Computed values

[r²SCAN] AlN (P63mc), ordered alloy with B on 1 of 4 Al sites, wurtzite structure, neutral Al3BN4 cell of symmetry Cm, B fills whole (0001) planes (remark: B has broken a bond, so the cell is no longer wurtzite): mean lattice parameter ⟨a⟩ (host-cell basis) = 3.107 Å, average lattice parameter b of the host cell = 2.875 Å, average lattice constant ⟨c⟩ in terms of the host cell = 4.860 Å, β, host cell mean = 85.47 deg, mean interaxial angle γ of the host cell = 117.56 deg
[RPBE] W (Im-3m), ordered alloy with Au on 1 of 16 W sites, neutral W15Au cell of symmetry Pm-3m: mean lattice parameter ⟨a⟩ (host-cell basis) = 3.204 Å
[PBEsol] Ru (No. 194), periodically ordered alloy containing 1 Hf_Ru per 16 Ru lattice sites, modeled as electrically neutral Ru₁₅Hf in a P6̄m2 cell: mean lattice parameter ⟨a⟩ (host-cell basis) = 2.710 Å, average lattice constant ⟨c⟩ in terms of the host cell = 4.304 Å
[RPBE] Mo (No. 229), periodically ordered alloy containing 1 La_Mo per 16 Mo lattice sites, uncharged Mo₁₅La ordered cell, symmetry Pm-3m: mean lattice parameter ⟨a⟩ (host-cell basis) = 3.213 Å